Computed values

LDA gives orthorhombic GeTe (P = 2 GPa) (remark: doubtful) an index of refraction n for 589 nm light of 2.717. In experiments on GeTe (R3m) at ambient pressure, the refractive index is 6 (polycrystal, 298 K, zero-frequency limit, electronic part only).
MS-PBEl gives PtSSb (P213) (P = 6 GPa) (remark: doubtful) an index of refraction n for 589 nm light of 3.498, an imaginary part of the refractive index at 589 nm of 1.484 and an index of refraction n for 193 nm light of 1.844.
r²SCAN gives FeO6Sr2Zn (Fm-3m) (remark: doubtful: two programs disagree under PBEsol) an index of refraction n for 589 nm light of 3.258.
PBEsol predicts that VMo3 (Fm-3m) (remark: doubtful: two programs disagree under PBEsol) has an index of refraction n for 589 nm light of 3.641, an imaginary part of the refractive index at 589 nm of 3.539 and an imaginary part of the refractive index at 193 nm of 2.800.
r²SCAN gives C5GePb5Sn (Pmm2) (remark: doubtful) an index of refraction n for 589 nm light of 3.308.
PBEsol gives InMn2Rh3 (P4/mmm) (remark: doubtful) an index of refraction n for 589 nm light of 3.189.
PBEsol gives AlMoV2 (P42/mmc) (remark: doubtful: two programs disagree under PBEsol) an index of refraction n for 589 nm light of 3.570, an imaginary part of the refractive index at 589 nm of 3.403 and an imaginary part of the refractive index at 193 nm of 2.048.